crystal	space group	system	functional	remark	result
gaseous IrCp(CO)(SMe2)	-	name: carbonyl(cyclopentadienyl)(dimethyl sulfide)iridium	ωB97X-D3(BJ)	-	Hirshfeld atomic charge of Ir -0.04 e; net Hirshfeld charge on the C₅H₅ ligand -0.04 e; Hirshfeld charge on the CO ligand -0.16 e; Hirshfeld charge on the dimethyl sulfide ligand 0.23 e
tantalum mononitride	No. 187	free-standing 0.72 nm thick (0001) film, thickness 5 atomic layers, two Ta-terminated surfaces, plus an ordered top-side O adlayer, areal density 6.7 at./nm²	PBEsol on rescaled r2SCAN geometries	not checked against measurements	surface binding energy per adsorbed O atom with respect to ½ O2 (negative if favourable, not ZPE-corrected) -5.54 eV
interstitial H in amorphous Ga-Zn oxide (Ga:Zn = 2:1)	-	Fermi level at the conduction band minimum, against ½H2	HSE06 (relaxed in HSE06)	a learned potential made the glass; not checked against measurements	site-to-site variation (standard deviation) of ΔH_f for the defect with charge +1 0.24 eV; site-to-site variation (standard deviation) of ΔH_f for the defect with charge -1 0.39 eV; standard deviation σ of the site-resolved formation energies at charge -1 (hydridic H only at charge -1) 0.35 eV
titanium disilicide	No. 70	Ag diffusion by exchange with a vacancy, on the Ti sublattice, in a pair with one Ti vacancy, cell setting with a < b < c	optB86b-vdW on r2SCAN geometries	the same calculation in r2SCAN missed its lab check; an upper bound	activation energy for diffusion with a frozen-in vacancy concentration 3.64 eV
niobium monoarsenide	No. 109	free-standing 1.21 nm thick (100) film, 7-atomic-layer-thick film	RPBE on rescaled r2SCAN geometries	not checked against measurements	formation energy per atom relative to the parent bulk crystal at 0 K 0.375 eV/atom; excess energy per unit nominal surface area at 0 K 2.03 J/m2
O-deficient Y-doped monoclinic HfO2 (P21/c), 6.25% of cations replaced by Y, 1.56% of O sites vacant to balance the dopant and 1.56% more vacant and uncompensated	-	zero external stress, random alloy modelled by one Hf30Y2O62 SQS	r2SCAN+rVV10	-	β 99.1 degrees; V per cation 34.53 Å³
O_ad on the (111) face of Pd	-	oxygen coverage of 1.7 nm⁻², most stable position	RPBE on rescaled rev-vdW-DF2 geometries	the same calculation in rev-vdW-DF2 missed its lab check on pure metals	energy change on adsorbing one oxygen atom from gaseous H2O, leaving H2 in the gas phase (negative if energy is released) 1.29 eV
hydroxylated monoclinic HfO2(001), with 7.6 bridging OH per nm²	-	reaction O-Hf(NMe2)3* + H2O → O-Hf(NMe2)2(OH)* + HNMe2 (co-reactant's ligand exchange; following O-H* + Hf(NMe2)4 → O-Hf(NMe2)3* + HNMe2; the grafted Hf is bonded to two O and one OH of the surface), 1.06 nm² cell	RPBE//r2SCAN+rVV10	r2SCAN+rVV10 missed its lab check on barriers	activation energy referenced to an intermediate 0.28 eV; saddle-point energy relative to the separated reactants -0.05 eV; reverse activation energy from an intermediate 0.64 eV; effective energy barrier including the desorption step (largest climb from any state to any later state) 0.28 eV